DFT results

Compound; Space group; System; Method; Remark; Oxygen-17 quadrupole coupling constant (QCC) [MHz]
monoclinic HfO2; P21/c; Pb on Hf's site, charge +1, spin 1/2, about C1 symmetry, nucleus: O with 3 Hf at 2.04 to 2.16 Å, 2.66 Å from the atom with the most spin; r2SCAN on HSE06 geometries; the sign means little, as η is near 1; 1.16